Computed values

- HfZrO4 (Pc), Al on Hf's site, net spin 1 μB at charge 0 and 0 μB at charge -1: HISS (remark: the same atoms are lower as another defect) ΔQ (0/-1) 3.31 amu^½ Å, maximum ionic displacement between the 0 and -1 charge states 0.23 Å
- 4H-SiC (P63mc), Be on Si's site next to Mg on Si's site, on the quasi-cubic site of Si and the quasi-cubic site of Si, net spin 0 μB at charge -2 and 1 μB at charge -3, in a metastable form at charge -3: DD-r2SCAN (remark: the spin is unsure; the pair isn't bound at some charges) ΔQ (-2/-3) 0.98 amu^½ Å, maximum ionic displacement between the -2 and -3 charge states 0.21 Å
- diamond cubic Si (Fd-3m, no. 227), native silicon interstitial next to substitutional platinum, net magnetization 1 μB (q = +1), 0 μB (q = 0): DD-r2SCAN (remark: it has rearranged away from the named sites) ΔQ (+1/0) 1.09 amu^½ Å, maximum ionic displacement between the +1 and 0 charge states 0.08 Å
- wurtzite AlN (P63mc), Sc on Al's site next to a vacancy of Al, net spin 2 μB at charge -1 and 1 μB at charge -2: r2SCAN ΔQ (-1/-2) 1.18 amu^½ Å, maximum ionic displacement between the -1 and -2 charge states 0.17 Å
- β-Si3N4 (P63/m), Hf on Si's site next to Mg on Si's site, net spin 1 μB at charge -1 and 0 μB at charge -2: DD-r2SCAN ΔQ (-1/-2) 1.46 amu^½ Å, maximum ionic displacement between the -1 and -2 charge states 0.12 Å
- C (Fd-3m), vacancy of C next to interstitial H, net spin 2 μB at charge -1 and 1 μB at charge -2: HISS ΔQ (-1/-2) 0.38 amu^½ Å, maximum ionic displacement between the -1 and -2 charge states 0.07 Å
- o-HfO2 (Pca21, no. 29), strontium on the hafnium site, net magnetization 0 μB (q = 0), 1 μB (q = -1): HISS (remark: one charge is never the lowest (negative U)) ΔQ (0/-1) 6.97 amu^½ Å, maximum ionic displacement between the 0 and -1 charge states 0.53 Å
- B1 MgO, niobium on the magnesium site, net magnetization 0 μB (q = +3), 1 μB (q = +2): r2SCAN ΔQ (+3/+2) 1.07 amu^½ Å, maximum ionic displacement between the +3 and +2 charge states 0.10 Å
- zinc-blende GaAs (F-43m, no. 216), gallium-site vacancy next to oxygen on the arsenic site, net magnetization 1 μB (q = -1), 0 μB (q = -2): r2SCAN ΔQ (-1/-2) 2.26 amu^½ Å, maximum ionic displacement between the -1 and -2 charge states 0.09 Å